Simulation summary

* calcium dysprosium antimonide Ca$_{3}$DySb$_{3}$ [Cc, No. 9]: r2SCAN+rVV10 formation energy per atom -1.29 eV/atom
* lithium magnesium platinum oxide LiMgPtO$_{4}$ [Imma, No. 74]: r2SCAN formation energy per atom -1.58 eV/atom
* intermetallic Mg$_{2}$Ag$_{4}$Zn$_{3}$ [C2/m, No. 12]: r2SCAN formation energy per atom -0.10 eV/atom
* KSr2TiCl8 [P2/m]: r2SCAN+U+rVV10 formation energy per atom -2.37 eV/atom
* RbEuPS4 [P21/m]: r2SCAN+rVV10 formation energy per atom -1.37 eV/atom
* francium cobalt oxide Fr$_{6}$Co$_{2}$O$_{5}$ [Cm, No. 8]: r2SCAN+U+rVV10 formation energy per atom -1.24 eV/atom
* Nb3Co8Al [P3m1]: r2SCAN formation energy per atom -0.11 eV/atom
* intermetallic Pd$_{2}$HfAl [P6$_{3}$/mmc, No. 194]: r2SCAN formation energy per atom -0.84 eV/atom
* Al$_{2}$Ba$_{3}$O$_{5}$Cl$_{2}$ [I2$_{1}$3, No. 199]: r2SCAN formation energy per atom -3.19 eV/atom
* hafnium copper indium carbide Hf$_{4}$CuInC$_{2}$ [P-6m2, No. 187]: r2SCAN formation energy per atom -0.64 eV/atom
* CaCo3Rh3As4 [P-6m2]: r2SCAN formation energy per atom -0.47 eV/atom
* lithium silver iodide LiAgI$_{2}$ [P3m1, No. 156]: r2SCAN+rVV10 formation energy per atom -0.80 eV/atom
* cesium copper cadmium chloride CsCuCdCl$_{6}$ [P312, No. 149]: r2SCAN+rVV10 formation energy per atom -1.25 eV/atom
* intermetallic Ta$_{3}$Nb$_{2}$W [P2$_{1}$/m, No. 11]: r2SCAN formation energy per atom -0.02 eV/atom
* intermetallic Sc$_{2}$ZrGa$_{6}$ [P6/mmm, No. 191]: r2SCAN formation energy per atom -0.59 eV/atom
* cesium uranium neptunium selenide Cs$_{3}$U$_{2}$NpSe$_{6}$ [C2/m, No. 12]: r2SCAN+rVV10 formation energy per atom -1.69 eV/atom
* PbMn2I6 [C2/m]: r2SCAN+U+rVV10 formation energy per atom -0.79 eV/atom
* intermetallic V$_{3}$Mo$_{2}$Fe [P4/mmm, No. 123]: r2SCAN formation energy per atom -0.10 eV/atom
* intermetallic Mg$_{6}$AuIn$_{2}$ [P-62m, No. 189]: r2SCAN formation energy per atom -0.27 eV/atom
* MnAg2Au5 [I4/mmm]: r2SCAN formation energy per atom -0.15 eV/atom
* Yb$_{2}$SI$_{2}$ [R-3m, No. 166]: r2SCAN+rVV10 formation energy per atom -2.01 eV/atom
* Cr$_{8}$La$_{21}$C$_{12}$Sb$_{7}$ [Fm-3m, No. 225]: r2SCAN formation energy per atom -0.68 eV/atom
* Fe2PdI8 [C2/m, #12]: r2SCAN+U+rVV10 formation energy per atom -0.22 eV/atom
* calcium iridium antimonide CaIr$_{4}$Sb$_{12}$ [Im-3, No. 204]: r2SCAN formation energy per atom -0.42 eV/atom